La5Au4Zn (P4/mmm) by r2SCAN → G 21.5 GPa, Young's modulus 58.1 GPa, Poisson's coefficient ν 0.35, density ρ 9.61 g/cm3, hydrostatic bulk modulus 65.6 GPa, Ranganathan–Ostoja-Starzewski anisotropy index 0.02
Ca3Te2 (R-3m) by r2SCAN+rVV10 → G 15.9 GPa, Young's modulus 40.8 GPa, Poisson's coefficient ν 0.28, density ρ 3.48 g/cm3, hydrostatic bulk modulus 30.8 GPa, Ranganathan–Ostoja-Starzewski anisotropy index 1.1
monoclinic Mo₂N₃ (Cm) by r2SCAN → G 171 GPa, Young's modulus 421 GPa, Poisson's coefficient ν 0.23, density ρ 7.19 g/cm3, hydrostatic bulk modulus 258 GPa, Ranganathan–Ostoja-Starzewski anisotropy index 0.08
tetragonal TiCo₂Al₃ (P4/mmm) by r2SCAN → G 103 GPa, Young's modulus 250 GPa, Poisson's coefficient ν 0.22, density ρ 5.28 g/cm3, hydrostatic bulk modulus 148 GPa, Ranganathan–Ostoja-Starzewski anisotropy index 0.66
tetragonal Zr₂VPdN (P4/mmm) by r2SCAN → G 90.7 GPa, Young's modulus 232 GPa, Poisson's coefficient ν 0.28, density ρ 7.48 g/cm3, hydrostatic bulk modulus 175 GPa, Ranganathan–Ostoja-Starzewski anisotropy index 0.43
rhombohedral Ca₃As₂ (R3̄c) by r2SCAN+rVV10 → G 18.0 GPa, Young's modulus 47.0 GPa, Poisson's coefficient ν 0.31, density ρ 2.92 g/cm3, hydrostatic bulk modulus 40.0 GPa, Ranganathan–Ostoja-Starzewski anisotropy index 0.18 [measured: Ca3As2 (phase not stated): density 3.031 g/cm³ (298 K)]
Na8Si7O18 (R-3m) by r2SCAN → G 71.7 GPa, Young's modulus 182 GPa, Poisson's coefficient ν 0.27, density ρ 3.02 g/cm3, hydrostatic bulk modulus 131 GPa, Ranganathan–Ostoja-Starzewski anisotropy index 0.13
rhombohedral Ca₄IrO₆ (R3̄c) by r2SCAN → G 47.0 GPa, Young's modulus 125 GPa, Poisson's coefficient ν 0.33, density ρ 5.32 g/cm3, hydrostatic bulk modulus 120 GPa, Ranganathan–Ostoja-Starzewski anisotropy index 1.4
orthorhombic YSc₂RhAl₃Si₂ (Amm2) by r2SCAN → G 83.9 GPa, Young's modulus 202 GPa, Poisson's coefficient ν 0.20, density ρ 4.36 g/cm3, hydrostatic bulk modulus 113 GPa, Ranganathan–Ostoja-Starzewski anisotropy index 0.20
tetragonal CaSc₂Mg₃ (P4/mmm) by r2SCAN → G 25.2 GPa, Young's modulus 62.7 GPa, Poisson's coefficient ν 0.24, density ρ 2.18 g/cm3, hydrostatic bulk modulus 40.7 GPa, Ranganathan–Ostoja-Starzewski anisotropy index 2.8
orthorhombic CaLaNiZn (Amm2) by r2SCAN → G 17.3 GPa, Young's modulus 45.7 GPa, Poisson's coefficient ν 0.32, density ρ 5.16 g/cm3, hydrostatic bulk modulus 42.7 GPa, Ranganathan–Ostoja-Starzewski anisotropy index 0.48
olivine LiFeAsO₄ by r2SCAN+U → G 44.1 GPa, Young's modulus 114 GPa, Poisson's coefficient ν 0.29, density ρ 4.27 g/cm3, hydrostatic bulk modulus 89.3 GPa, Ranganathan–Ostoja-Starzewski anisotropy index 0.30